DFT results

At the HSE06 level, Cd$_{4}$Si$_{2}$O$_{7}$F$_{2}$ (P2$_{1}$/c, no. 14) shows a theoretical band gap of 3.75 eV. According to HSE06, Na8Si(SO4)6 (P-3) has a theoretical band gap of 7.37 eV. At the r²SCAN+rVV10 level, Cs$_{2}$SiAsP (C2/m, no. 12) shows a theoretical band gap of 1.49 eV. According to HSE06, HfSc$_{2}$CdSr$_{2}$Ba$_{2}$O$_{8}$Te$_{2}$ (I-4m2, no. 119) has a theoretical band gap of 2.86 eV.